Computed values

NiPtBi2 (space group P-3m1), (11-20) slab, d_slab = 10.7 Å by hybrid DFT (HSE06) (remark: doubtful: it includes the strain energy of another functional's geometry) => surface energy γ 0.73 J/m^2